Crystal, Case, Functional, Remark, Solute local moment [μB], Total magnetization change on defect formation [μB]
θ-TaN, "S_N-V_N complex, in the lowest form on its migration path", RPBE, not checked against measurements, 0.0, 1.3